Simulation summary

formula	system	method	remark	EB(C 1s) (adsorbate-free surface E_vac = 0, calibrated to one experimental line) [eV]
(101) face of alpha-cristobalite SiO2 carrying 4.9 hydroxyls per square nanometre as single silanols	C atom (in C2CoNO3; bonded to O and Co; one of 2 alike) of the adsorbed product of the step Co(CO)3(NO) → Co(CO)2(NO)* + CO, coverage 0.61 per nm²	r2SCAN ΔSCF on r2SCAN+rVV10 geometries	its lab check passed, but had no case like this; the product may have lower forms	292.77
bare amorphous Al2O3	C atom (in C4H12NSi; bonded to 3 H and Si; one of 2 alike) of reacted SiMe3(NMe2) (split into C4H12NSi (on Al and O) and CH3 (on Al)), coverage 0.90 per nm²	r2SCAN ΔSCF on r2SCAN+rVV10 geometries	its lab check passed, but had no case like this; one small patch, and a learned potential made the glass; other products may be lower	290.24
bare monoclinic HfO2(-111)	C atom (bonded to 3 H and O) of intact adsorbed SiMe3(OMe), coverage 0.76 per nm²	r2SCAN ΔSCF on r2SCAN+rVV10 geometries	its lab check passed, but had no case like this	292.02